Computed values

Crystal  Space group  Functional  Result
B11 AgZr  P4/nmm  DFT-r2SCAN  interband contribution to ε2 at 0.5 eV 5.5; interband contribution to ε2 at 0.75 eV 8.6; interband contribution to ε2 at 1 eV 21; interband contribution to ε2 at 1.25 eV 25; interband contribution to ε2 at 1.5 eV 28; interband contribution to ε2 at 2 eV 26
ZnAg2Ba5  I4/mcm  DFT-r2SCAN  ΔEf -0.16 eV/atom
AuCo2Hf  P4/mmm  DFT-r2SCAN  magnetization 0.19 T; spin polarization P at the Fermi energy -71 %
Th6Mn23-type Fe23Y6  -  DFT-r2SCAN  DOS(EF) 0.37 per eV per atom
KEuN4H8  C2/c  DFT-r2SCAN  magnetization 0.44 T
Pt5Sr2Ge3  Ibam  DFT-r2SCAN  partial DOS of Sr 4d states at EF per eV and Sr atom 0.30; partial DOS of Pt 5d states at EF per eV and Pt atom 0.28; partial DOS of Ge 4s states at EF per eV and Ge atom 0.071; partial DOS of Ge 4p states at EF per eV and Ge atom 0.40
Al2Au2Nd  P4/nmm  DFT-r2SCAN  interband contribution to ε2 at 0.5 eV 54; interband contribution to ε2 at 0.75 eV 30; interband contribution to ε2 at 1 eV 28; interband contribution to ε2 at 1.25 eV 27; interband contribution to ε2 at 1.5 eV 18; interband contribution to ε2 at 2 eV 11
LaSiBi  Cmcm  r2SCAN+rVV10  second-order elastic constant C11 94.5 GPa; second-order elastic constant C12 20.9 GPa; second-order elastic constant C13 34.7 GPa; second-order elastic constant C22 67.3 GPa; second-order elastic constant C23 21.1 GPa; second-order elastic constant C33 67.5 GPa